V₄MnSe₈ (No. 216) / r²SCAN / nearest-neighbour bond length d(Mn–Se): 2.45 Å / nearest-neighbour bond length d(V–Se): 2.46 Å
SnMg₂LaN (No. 123) / HSE06 / calculated band gap: 0.00 eV
Cr₂MnBiO₈ (No. 65) / r2SCAN+U / imaginary part of the dielectric constant due to interband transitions at 0.5 eV: 10 / imaginary part of the dielectric constant due to interband transitions at 0.75 eV: 4.7 / imaginary part of the dielectric constant due to interband transitions at 1 eV: 2.8 / imaginary part of the dielectric constant due to interband transitions at 1.25 eV: 1.7 / imaginary part of the dielectric constant due to interband transitions at 1.5 eV: 1.4 / imaginary part of the dielectric constant due to interband transitions at 2 eV: 3.1
Sn₃CuPt₄Ca₂ (No. 115) / r²SCAN / volume-normalised absorption cross-section of a small spherical particle in water over 400–700 nm: 26 μm²/μm³ / volume-normalised absorption cross-section of a small spherical particle in water over 700–1350 nm: 5.5 μm²/μm³
CuPdNi₄ (No. 12) / r²SCAN / spontaneous magnetization: 0.53 T / spin polarization of the density of states at the Fermi level: -76 %
Rh₂CoMn (No. 123) / r²SCAN / reflectance dip wavelength: 400 nm / minimum reflectance of the dip: 52 %
SrBa₅Te₆ (No. 12) / r2SCAN+rVV10 / average Bader volume per Ba atom: 29.6 Å³ / average Bader volume per Sr atom: 21.7 Å³ / average Bader volume per Te atom: 56.0 Å³
SmPrCs₂Se₄ (No. 10) / r2SCAN+rVV10 / volume per atom: 34.0 Å^3/atom